With HSE06 hybrid DFT, we obtain for Al$_{Zr}$–H$_{i}$ in hafnium zirconium oxide (HfZrO$_4$) (space group Pc) (polar orthorhombic phase, Hf and Zr in alternate (001) planes, charge +1, spin 1/2, about C1 symmetry, nucleus: O with 2 Zr at 2.09 to 2.21 Å, 1 Hf at 2.19 Å and 1 O at 2.28 Å, 2.28 Å from the atom with the most spin) (remark: a lower, rearranged state exists) a PAW-sphere p spin population of the atom of 0.290 electrons.

With HSE06 hybrid DFT, we obtain for Si on Hf's site next to interstitial Li in monoclinic HfO2 (space group P21/c) (charge 0, spin 1/2, about C1 symmetry, nucleus: O with 1 Si at 1.64 Å and 2 Hf at 2.10 to 2.18 Å, 1.64 Å from the atom with the most spin) (remark: this charge is never the stable one) a PAW-sphere p spin population of the atom of 0.042 electrons.

With HSE06 hybrid DFT, we obtain for N$_{O}$–N$_{O}$ in sinoite (Si$_2$N$_2$O) (charge +1, spin 1/2, about Cs symmetry, nucleus: N with 3 Si at 1.70 to 1.73 Å, 2.75 Å from the atom with the most spin, mean of 2 alike) a PAW-sphere p spin population of the atom of 0.010 electrons.

With HSE06 hybrid DFT, we obtain for Al$_{B}$–Si$_{B}$ in h-BN (space group P6$_3$/mmc) (at the measured lattice, charge 0, spin 1/2, about C1 symmetry, nucleus: N with 3 B at 1.44 to 1.45 Å, 3.12 Å from the atom with the most spin) a PAW-sphere p spin population of the atom of 0.028 electrons.

With HSE06 hybrid DFT, we obtain for Ga$_{In}$–F$_{i}$ in cubic In$_2$O$_3$ (charge 0, spin 1/2, on the In site with 6 O at a mean 2.18 Å, about C1 symmetry, nucleus: O with 1 Ga at 1.95 Å and 2 In at 2.24 to 2.32 Å, with the most spin) a PAW-sphere p spin population of the atom of 0.692 electrons.

Calculations on Hf$_{Al}$–H$_{i}$ in α-Al$_2$O$_3$ (charge +1, spin 1/2, about C1 symmetry, nucleus: O with 3 Al at 1.85 to 2.00 Å and 1 Hf at 1.99 Å, 2.33 Å from the atom with the most spin) with HSE06 hybrid DFT (remark: this charge is never the stable one) yield a PAW-sphere p spin population of the atom of 0.016 electrons.

With HSE06 hybrid DFT, we obtain for C on O's site next to Si on Zr's site in monoclinic ZrO2 (space group P21/c) (charge +3, spin 1/2, on the O site with 3 Zr at a mean 2.09 Å, about C1 symmetry, nucleus: O with 1 C at 1.37 Å and 2 Zr at 2.14 to 2.21 Å, 1.37 Å from the atom with the most spin) a PAW-sphere p spin population of the atom of 0.046 electrons.

Calculations on N$_{O}$–H$_{i}$ in alpha-quartz GeO$_2$ (charge +1, spin 1/2, about C1 symmetry, nucleus: O with 2 Ge at 1.73 to 1.75 Å, 2.73 Å from the atom with the most spin) with HSE06 hybrid DFT yield a PAW-sphere p spin population of the atom of 0.024 electrons.

Calculations on As$_{C}$–Be$_{C}$ in cubic C (space group Fd$\bar{3}$m) (charge 0, spin 1/2, about C3v symmetry, nucleus: Be with 3 C at 1.62 Å and 1 As at 1.89 Å, part of the defect, 1.89 Å from the atom with the most spin) with HSE06 hybrid DFT yield a PAW-sphere p spin population of the atom of 0.058 electrons.

With HSE06 hybrid DFT, we obtain for Al on Mg's site next to Sc on Mg's site in MgO (space group Fm-3m) (charge +1, spin 1/2, about C2v symmetry, nucleus: O with 6 Mg at 2.08 to 2.13 Å, 3.62 Å from the atom with the most spin, mean of 4 alike) a PAW-sphere p spin population of the atom of 0.001 electrons.

With HSE06 hybrid DFT, we obtain for an Ag$_{Ga}$ center in wurtzite GaN (space group P6$_3$mc) (charge +1, spin 3/2, about C3v symmetry, nucleus: N with 3 Ga at 1.95 to 1.96 Å and 1 Ag at 2.14 Å, 2.14 Å from the atom with the most spin, mean of 4 alike) a PAW-sphere p spin population of the atom of 0.353 electrons.

With HSE06 hybrid DFT, we obtain for Hf$_{Y}$–V$_{O}$ in cubic Y$_2$O$_3$ (charge 0, spin 1/2, on the Y site with 6 O at a mean 2.28 Å, about C1 symmetry, nucleus: O with 4 Y at 2.22 to 2.29 Å, 4.28 Å from the atom with the most spin) a PAW-sphere p spin population of the atom of 0.011 electrons.